DFT-r2SCAN predicts that P_{S} in tetragonal ordered Hg0.5Zn0.5S (P-4m2, No. 115) (sublattice concentration 1/16) has a lattice parameter a of 3.954 Å, a c of 5.767 Å, a mean distance between the dopant and its 4 nearest neighbours of 2.375 Å and a per-atom volume change ΔV/V_0 of -0.105 %.
r²SCAN+rVV10 gives neutral V_{Ba} (14-fold site) in tetragonal Ba3InSe4Cl (I4/mcm, No. 140) (vs. pure elements, 36 atoms/cell) a ΔE_f of 8.1 eV.
DFT-HSE06 predicts that a (11-20)-oriented surface of rhombohedral Ti2CuAl4 (R3m, No. 160) (4.2 Å thin film) (remark: doubtful: it includes the strain energy of another functional's geometry) has an E_surf of 1.4 J m⁻².
DFT-r2SCAN predicts that neutral V_{Se} in orthorhombic Sc4Sb3Se (Pmm2, No. 25) (vs. pure elements, 32 atoms/cell) has a ΔE_f of 5.0 eV.
DFT-HSE06 gives Mo substituting for Y in Y3ScO6 (R-3) (1 in 12) a lattice parameter a of 9.370 Å, a c of 10.91 Å, a mean distance between the dopant and its 6 nearest neighbours of 2.185 Å and a per-atom volume change ΔV/V_0 of -1.270 %.
DFT-r2SCAN predicts that triclinic Ag5In2Sn2 (P-1, No. 2) has a cell volume per atom of 21 Å³/atom.
DFT-HSE06 gives the (10-10) surface of Sc6RuP2 (P-62m) (18.5 Å film) an electron work function of 2.7 eV.
DFT-PBEsol gives a neutral Sb vacancy in CsRbAgSb (P21/m) (32-atom cell) (remark: doubtful) a total spin magnetic moment of the cell of 0.250 Bohr magnetons and a highest spin moment of any atom of 0.014 Bohr magnetons.